DFT results

Compound  Space group  Case  Functional  Calculated smallest direct gap [eV]
XeF2  No. 139  at 2 GPa  B1WC  4.215